Computed values

FrAlS2 (C2/c) by GGA-PBEsol -> heat of formation -1.32 eV atom⁻¹
Zn2Sb (P63/mmc) by HSE12s -> computed band gap 0.00 eV
Hf3NbC2N2 (Pmm2) by GGA-PBEsol -> average volume per atom 11.6 Å3/atom
double perovskite LiBa2ReO6 by SCAN -> average volume per atom 13.3 Å3/atom